Formula, Symmetry, Method, Mean interband ε2 from 800 to 2500 nm
tetragonal V2MoRh3, "P4/mmm, no. 123", r2SCAN meta-GGA, 36